Computed values

At the PBE level, alpha-Ca (-1% axial strain in the [001] direction) shows a density of states within about 0.2 eV of the Fermi level of 1.307 states/eV per atom, an energy relative to the unstrained cell of 0.105 meV/atom and a uniaxial stress, positive in tension of -0.072 GPa.

At the AM05 level, cubic perovskite SrCoO3 (space group Pm-3m) (no spin) (remark: doubtful: it includes the strain energy of another functional's geometry) shows an energy relative to the ferromagnetic start of 428.0 meV per Co atom.

According to LAK, tetragonal CuH₂ (space group #136) has a computed band gap of 0.00 eV.

At the PET-OMat-S (machine-learned potential) level, AgAu2In3 (space group P3m1) (remark: doubtful: it relaxed to a cell whose proportions differ from the given one's by over 8%) shows an elastic constant C11 of 36.65 GPa, an elastic constant C12 of 36.19 GPa, an elastic constant C13 of 54.02 GPa, an elastic constant C33 of 100.8 GPa and an elastic constant C44 of -13.69 GPa.